Simulation summary

We ran G0W0@r²SCAN on Li2PdGa [F-43m] and found that its G0W0 quasiparticle lifetime of electrons 2 eV above the Fermi level is 5.4 fs, its G0W0 electron inelastic scattering length at 2 eV is 5.9 nm, its G0W0 electron inelastic scattering length at 5 eV is 1.3 nm, its inelastic lifetime τ of 2 eV holes in the G0W0 approximation is 7.5 fs and its G0W0 hole inelastic mean free path at 2 eV is 3.85 nm.